Crystal  Symmetry  Theory  Aggregate shear modulus [GPa]  Aggregate Young's modulus [GPa]  Isotropic transverse contraction ratio  Elastic stiffness constant C11 [GPa]  Elastic stiffness constant C12 [GPa]  Elastic stiffness constant C13 [GPa]
ammonium chloride (NH4Cl)  P-43m  optB88-vdW  15.2  38.5  0.268  48.4  17.2  17.2